Computed values

Within rev-vdW-DF2, SnS (Cmcm, #63) (on the lattice of SnSe) is found to have a mean distance to the nearest neighbour of 2.579 Å and a mean distance from the S site to its 5 nearest neighbours of 2.936 Å.
Within r²SCAN, a sheet of GeSn2S3Se3 is found to have a mean distance to the nearest neighbour of 2.523 Å, a height between the outermost atoms of 2.976 Å, a lattice constant a of 6.367 Å and a mean distance from the Ge site to its 3 nearest neighbours of 2.466 Å.
Within PBE, alpha-BaSnP2O8 (-4.5% uniaxial strain along [010], other dimensions held) is found to have a mean distance to the nearest neighbour of 1.681 Å, a shortest distance from Sn to its first shell of neighbours of 2.032 Å and a longest distance from Sn to its first shell of neighbours of 2.049 Å.
Within PBEsol, orthorhombic NiGe (+3% biaxial strain in the (001) plane, other dimensions held) is found to have a mean distance to the nearest neighbour of 2.357 Å, a shortest distance from Ni to its first shell of neighbours of 2.357 Å and a longest distance from Ni to its first shell of neighbours of 2.824 Å.
Within PBEsol, AgCu5Sn2 (Pm, #6) (+3% biaxial strain in the (100) plane, other dimensions held) is found to have a mean distance to the nearest neighbour of 2.652 Å, a shortest distance from Sn to its first shell of neighbours of 2.694 Å and a longest distance from Sn to its first shell of neighbours of 3.099 Å.
2H-CuInO2 (P63/mmc) (-3% biaxial strain in the (0001) plane, other dimensions held) was studied in PBEsol, where its mean distance to the nearest neighbour equals 1.897 Å.
Zn5S3Te2 (C2) (+3% uniaxial strain along [010], other dimensions held) was studied in PBEsol, where its mean distance to the nearest neighbour equals 2.408 Å, its shortest distance from S to its first shell of neighbours equals 2.354 Å and its longest distance from S to its first shell of neighbours equals 2.390 Å.
Ta3VO10 (Pm) (on the lattice of Ta3NbO10) was studied in LDA, where its mean distance to the nearest neighbour equals 1.865 Å and its mean distance from the V site to its 6 nearest neighbours equals 1.938 Å.